First-principles data

atomic N on the Si-terminated MnP-type RhSi(011) surface, axes b < a < c, the most weakly bound atom of an adsorbed layer of 10.1 N atoms/nm² (8 per cell), with the others left on the surface, most stable site | rev-vdW-DF2 (remark: metastable, as a structure with a displaced host atom lies over 1 eV lower) | vertical position of N above the clean surface's outermost atoms 0.72 Å | distance between N and the closest Si atom 1.71 Å | distance between N and the closest Rh atom 2.02 Å | nearest-neighbor N–N distance between this atom and the rest of the layer 2.83 Å | AIM atomic charge q_N -1.26 e
saddle-point configuration for an inward N hop at the Rh(100) surface, most weakly bound N adatom at a coverage of 10.4 atoms/nm² (6 per cell), the rest remaining adsorbed, between its most stable surface site and its most stable subsurface site within 2.15 Å of the surface | rev-vdW-DF2 | vertical position of N above the clean surface's outermost atoms 0.38 Å | distance between N and the closest Rh atom 1.84 Å | nearest-neighbor N–N distance between this atom and the rest of the layer 2.79 Å | AIM atomic charge q_N -0.73 e
subsurface N interstitial at the Si-terminated IrSi(011) surface, b shortest, c longest (b < a < c), N layer of 5.1 nm⁻², 4 per cell, least tightly bound atom in the most stable site at depth ≤ 2.15 Å, with the others still on the surface | rev-vdW-DF2 (remark: the layer reconstructs the surface, and other reconstructions may be lower; a whole plane shifted sideways, so it may depend on the slab's size; metastable, as a structure with another adatom moved lies lower) | vertical position of N above the clean surface's outermost atoms -2.54 Å | distance between N and the closest Si atom 1.72 Å | distance between N and the closest Ir atom 1.98 Å | nearest-neighbor N–N distance between this atom and the rest of the layer 2.78 Å | AIM atomic charge q_N -1.27 e
N absorbed interstitially just beneath the RuAl(110) surface with Al/Ru termination, N areal density 1.3 nm⁻², energetically preferred site in the top 2.15 Å of the solid | rev-vdW-DF2 | vertical position of N above the clean surface's outermost atoms -0.88 Å | distance between N and the closest Al atom 1.89 Å | distance between N and the closest Ru atom 2.08 Å | AIM atomic charge q_N -1.63 e
saddle point for N diffusing into stepped Mo(321), most weakly bound N adatom at a coverage of 10.8 atoms/nm² (6 per cell), the rest remaining adsorbed, between its most stable surface site and its most stable subsurface site within 2.15 Å of the surface | rev-vdW-DF2 (remark: a whole plane shifted sideways, so it may depend on the slab's size) | vertical position of N above the clean surface's outermost atoms -1.92 Å | distance between N and the closest Mo atom 1.95 Å | nearest-neighbor N–N distance between this atom and the rest of the layer 3.61 Å | AIM atomic charge q_N -1.31 e
adatom of nitrogen on the PtSi(011) surface terminated by silicon atoms, axes b < a < c, 1.3 N atoms/nm², most stable site | rev-vdW-DF2 (remark: metastable, as a structure with a displaced host atom lies lower) | vertical position of N above the clean surface's outermost atoms 0.46 Å | distance between N and the closest Si atom 1.72 Å | distance between N and the closest Pt atom 2.11 Å | AIM atomic charge q_N -1.31 e